Simulation summary

r²SCAN run on grain boundary diffusion of Ga along the Σ5 (210)[001] symmetric tilt grain boundary in fcc Al (remark: this method missed its lab check) finished: energy difference between substitutional Ga and the most stable state of Ga there = 0.00 eV, ΔE(Ga_Al–V_Al) vs. the lowest-energy Ga configuration there = 0.43 eV, interstitial or interstitialcy Ga defect energy, with the most stable Ga state there as zero = 0.24 eV